First-principles data

[GGA-PBE] cubic Ir₃RhAl₄ (space group Im3̄m): calculated band gap = 0.00 eV
[HSE06@PBE] rhombohedral MgZnSe₂ (space group R3̄m), +1.12% shear deformation between [112̄0] and [0001]: calculated smallest direct gap = 1.468 eV
[GGA-PBEsol] rhombohedral ZnSiN₂ (space group R3̄m), +0.8% biaxial strain parallel to (0001): a-axis length = 2.841 Å, c = 14.83 Å, theoretical density = 5.837 g/cc, mean nearest-neighbour (NN) spacing = 1.993 Å, shortest Si–X distance (X in the first shell) = 1.925 Å, maximum distance from Si to its first-shell neighbors = 1.925 Å
[r²SCAN] B2NP (space group P-4m2), +1% uniaxial strain along [001]: a-axis length = 2.896 Å, c = 4.177 Å, theoretical density = 3.156 g/cc, mean nearest-neighbour (NN) spacing = 1.741 Å, shortest N–X distance (X in the first shell) = 1.690 Å, maximum distance from N to its first-shell neighbors = 1.690 Å